gaseous NbPhCl4, name: tetrachloro(phenyl)niobium | ωB97M-V//ωB97X-D3(BJ) | Nb 4d weight in the excess-electron MO of the relaxed anion 71 % | Cl 3p weight in the excess-electron MO of the relaxed anion 18 % | C 2p weight in the excess-electron MO of the relaxed anion 6 % | proportion of the additional electron's orbital in the relaxed negative ion not described by the free atoms' occupied shells 5 % | r_rms (added-electron orbital, anion at its optimized geometry) 1.7 Å